{"compound": "monoclinic Ir2GaBiS6", "space_group": "P21/m, #11", "method": "r2SCAN", "volume [Å³/atom]": 20.2}